[r²SCAN] CsCl-type IrAl(110) with a thin Ru capping layer generated by the melt-quench method, 32×10¹⁴ atoms/cm² in the layer, 2-sample average, 101 Å² lateral cell (remark: a learned potential made the layer): mean length of the Al–Ru bonds joining the added atoms to the substrate = 2.77 angstrom, mean length of the Ir–Ru bonds joining the added atoms to the substrate = 2.90 angstrom